First-principles data

| Crystal | Case | Theory | Remark | +2/0 trap level above the valence band edge of amorphous La2O3 [eV] |
|---|---|---|---|---|
| an O vacancy near the interface of amorphous La2O3 on amorphous SiO2 | 3.3 Å into the amorphous SiO2 from interface 2, at a site bonded to 2 Si | r²SCAN | one site in one model; a nearby site is lower; a lower state of another sort isn't counted; the same calculation in HSE06 missed its lab check | 0.43 |
| near-interfacial V_O in an amorphous La2O3/HfO2 bilayer, both layers amorphous | d = 3.5 Å from interface 1 into a-La2O3, local coordination 4 × La | HISS | one site in one model; the glass itself may hold the carrier; the defect moves or rebonds away from this site; includes a wider rearrangement of the stack; not converged with the cell's size; a lower structure may be missing; the same calculation in HSE06 missed its lab check | 4.68 |